Ni2Co5Cu intermetallic [Cmmm] was studied in PBEsol+DMFT, where its theoretical E_g equals 0.00 eV.

Within evGW0@r²SCAN, C7H3F2As [P2_1/m] is found to have a theoretical E_g of 4.40 eV.

Cl1 Cs2 F5 Na1 V1 [I4mm] (spins alternating (110) planes) was studied in hybrid DFT (HSE06), where its theoretical E_g equals 3.66 eV.

Within hybrid DFT (HSE06), Ge1 N4 Si1 Zr1 [Imma] (+1% biaxial strain in the (001) plane) is found to have a theoretical E_g of 1.59 eV.

Within DFT (PBEsol), Sr3Au2Sn3Pb intermetallic [P-1] (P1 order with 0% unlike pairs) is found to have a theoretical E_g of 0.00 eV.

CuCr4AlSe8 (copper chromium aluminum selenide) [F-43m] (+2% uniaxial strain along [110]) was studied in hybrid DFT (HSE06), where its theoretical E_g equals 0.90 eV.

SrAl2ZrO6 (strontium aluminum zirconium oxide) [R32] was studied in GW (G0W0@PBEsol), where its theoretical E_g equals 5.26 eV.

MgCd3SeTe3 [P3m1] was studied in hybrid DFT (HSE06), where its theoretical E_g equals 1.41 eV.